Computed values

tetragonal Fe2MnSi (#123), uud state
functional: LDA
DOS within ~0.4 eV of EF: 0.952 states/eV per atom
spin polarization P close to the Fermi level: 20.21 %
highest spin magnetic moment among all atomic sites: 2.391 μB
energy relative to the ferromagnetically initialized state: 84.53 meV per Mn atom

cubic tin ditelluride (#205), initially orthorhombic Pbca
functional: rVV10
remark: doubtful
DOS within ~0.4 eV of EF: 0.570 states/eV per atom

orthorhombic W3TaS4Se4 (#44), (010) in-plane biaxial strain of -2.4%, no out-of-plane cell relaxation
functional: r2SCAN+D3(BJ)
DOS within ~0.4 eV of EF: 0.304 states/eV per atom
strain energy: 19.79 meV/atom
average in-plane normal stress (+ tensile, − compressive): -6.871 GPa

triclinic C4N5S3 (#2)
functional: HSE06+D3(BJ)
DOS within ~0.4 eV of EF: 0.152 states/eV per atom

orthorhombic ordered Al0.5In0.5 (#43)
functional: PBEsol
DOS within ~0.4 eV of EF: 0.459 states/eV per atom
total-energy difference E − E(ordered Pmma): -11.89 meV/atom

trigonal In3Ag2Ni6Pd (#156), lattice parameters set to PdNi6Cu2In3 values
functional: MS1
DOS within ~0.4 eV of EF: 0.699 states/eV per atom

tetragonal Ni6Pd2CoFe3 (#99), (110) in-plane biaxial strain of +1.5%, no out-of-plane cell relaxation
functional: HSEsol
DOS within ~0.4 eV of EF: 0.287 states/eV per atom
spin polarization P close to the Fermi level: -26.63 %
highest spin magnetic moment among all atomic sites: 3.584 μB

Ba2SrCu3In9 (Fmm2)
functional: HSE06
DOS within ~0.4 eV of EF: 0.360 states/eV per atom

monoclinic SnAu2SrBa (#5), ordered Imm2 structure with 100% unlike-atom pairs
functional: PBEsol
DOS within ~0.4 eV of EF: 0.408 states/eV per atom

hexagonal Ni2MgTe3 (#182), (0001) in-plane biaxial strain of +1.6%, no out-of-plane cell relaxation
functional: HISS
DOS within ~0.4 eV of EF: 0.400 states/eV per atom
strain energy: 6.058 meV/atom
average in-plane normal stress (+ tensile, − compressive): 2.832 GPa

Hg2GeSiAs4 (P1)
functional: r2SCAN
DOS within ~0.4 eV of EF: 0.205 states/eV per atom

MoReS4 (P21/m)
functional: r2SCAN+rVV10
DOS within ~0.4 eV of EF: 0.269 states/eV per atom